Calculated properties

Crystal & Symmetry & Case & Theory & Remark & Result \\
\hline
α-cristobalite SiO2(101) with 4.9 single silanols per nm² & - & band of the twist of CH2 bonded to C and N (mixed with the rock of CH3 bonded to C; the lower in wavenumber of 2 such; one mode per cell) at the reacting site after the step O-H* + Hf(NEtMe)4 → O-Hf(NEtMe)3* + HNEtMe, 1.6 nm² cell & rev-vdW-DF2 & such values missed their lab check in r2SCAN+rVV10; the product may have lower forms & vibrational frequency in the harmonic approximation 1245 1/cm \\
beta-trisilicon tetranitride & P6$_{3}$/m & silicon self-interstitial (Si$_{\mathrm{i}}$), charge +3, Cs symmetry, local vibrational mode: the 2nd highest of 2 found about its light atoms, mostly of atoms other than the defect's Si, in a phonon gap & RPBE at r²SCAN's lattice & its lab check passed, but had no case like this; further local modes may be missing; may lie within the host's longitudinal optical band & vibrational frequency in the harmonic approximation 756 1/cm \\
AlN(10-10) passivated with one NH$_{2}$ group on every outermost Al and one H atom on every outermost N & - & band of the symmetric N-H stretch of weakly hydrogen-bonded NH2 bonded to Al (6 modes per cell) at the reacting site before the step N-H* + HfCl4 → N-HfCl3* + HCl, slab model with a cell area of 0.9 nm² & DFT-PBEsol & - & intensity-weighted average harmonic wavenumber 3304 1/cm \\
otherwise hydrogen-saturated 2×1 silicon (001) surface & - & band of the Si-Cl stretch of Cl bonded to Si (mixed with the motion of the slab's own bonds; one mode per cell) at the reacting site before the step Cl* + H* → HCl(g) (with one atom from each of two neighbouring top atoms that aren't dimerised (SiH-Cl and SiH-H); each site atom also has an outer H), slab model with a cell area of 2.4 nm² & DFT-PBEsol & - & vibrational frequency in the harmonic approximation 521 1/cm \\